First-principles data

Crystal  System  Functional  Remark  Result
monoclinic HfO2  carbon–tantalum defect pair (C_{O}–Ta_{Hf}), charge -2, spin 1/2, on the O site with 4 Hf at a mean 2.20 Å, about C1 symmetry, nucleus: Hf with 7 O at 2.05 to 2.26 Å, 3.43 Å from the atom with the most spin  HSE06  hardly checked against measurements for such a metal; the isotropic part lacks core polarization  isotropic hyperfine coupling constant of ¹⁷⁷Hf 14.0 MHz; ¹⁷⁷Hf anisotropic hyperfine parameter b (A∥ = a + 2b) 0.26 MHz
low-cristobalite SiO2(101) (single-silanol coverage: 4.9 nm⁻²)  band of the symmetric Si-C stretch of CH3 bonded to Si (mixed with the symmetric Si-O stretch of O bonded to two Si; one mode per cell) at the reacting site before the step O-SiMe3* + MoO2Cl2 → O-MoO2Cl* + SiMe3Cl (earlier: SiMe3(NMe2) binds at O-H and loses NMe2 as HNMe2), cell covering 1.6 square nanometres  rev-vdW-DF2  not checked against measurements; less sure, as it couples to atoms that were held  infrared intensity per cell for polarization perpendicular to the surface 4.5 km/mol